First-principles data

We ran MACE-MPA-0 (machine-learned potential) on the (10-10) surface of wurtzite ZnO (space group P63mc) (8.4 Å film) and found that its surface energy is 0.88 J/m2.
When the (100) facet of θ-alumina (film thickness 17.4 Å) is calculated with HSE06, the calculated smallest direct gap is 6.272 eV. In the lab, bulk Al2O3 (α (sapphire), R-3c) shows a band gap of 8.8 eV.
When the (010) facet of orthorhombic MnCoSi (space group Pnma) (film thickness 5.4 Å) is calculated with LDA, the calculated band gap is 0.00 eV.
When AlInPSb (space group Cm) is calculated with PBE, the mean electron effective mass is 0.06 m_e.
When a sheet of WMoS3Se is calculated with HSE06 (remark: doubtful), the ionization energy is 6.26 eV.
We ran SevenNet-0 (machine-learned potential) on CsRbO2 (space group Imm2) and found that its formation energy is -1.03 eV/atom.
We ran rSCAN on NaAgGeS3 (space group P2_1) (remark: doubtful: it includes the strain energy of another functional's geometry) and found that its formation energy is -0.64 eV/atom.
We ran RPBE on the (110) facet of TiSnS4 (space group Imma) (film thickness 7.5 Å) and found that its calculated smallest direct gap is 0.676 eV.
When beta-germanium nitride (space group P6_3/m) is calculated with HSE06@PBE, the calculated band gap is 3.42 eV.
We ran WC on the (001) facet of cesium strontium bromide (space group Pnma) (film thickness 12.1 Å) and found that its electron affinity is 1.96 eV.
When TiSnSe4 (space group Imma) is calculated with PBEsol, the density of states within about 0.4 eV of the Fermi level is 0.372 states/eV per atom.
When the (100) facet of NiZrP2 (space group P4/nmm) (film thickness 3.6 Å) is calculated with PBE, the work function is 4.49 eV.